{"compound": "trigonal La₃IrNi₂Sn₃", "space_group": "P31m, no. 157", "system": "neutral antisite Ir on the La sublattice, 27-atom cell, from the pure elements", "method": "AM05", "remark": "doubtful: it includes the strain energy of another functional's geometry", "formation energy [eV]": 3.65}
{"compound": "hexagonal VW₅N₆", "space_group": "P-6m2, no. 187", "system": "neutral N vacancy defect (site 1 of 3), 48-atom cell, from the pure elements", "method": "r2SCAN", "remark": "doubtful", "formation energy [eV]": -0.24}